We ran DFT-PBEsol on CaLu<sub>3</sub>Pd<sub>4</sub> intermetallic in Im-3m, No. 229 and found that its cell volume per atom is 20 Å³ per atom.

We ran DFT (r2SCAN) on SrGaSi in Pmmm and found that its magnetization M is 0.0 μB/atom.

We ran DFT (r2SCAN) on Mg<sub>2</sub>ThSiN<sub>4</sub> in I-42m, No. 121 and found that its static relative permittivity is 28.

When YCu2Si2 in I4/mmm is calculated with phonons alone in r2SCAN, at 300 K, the electron mean free path λ at 300 K (r2SCAN) is 17.6 nm.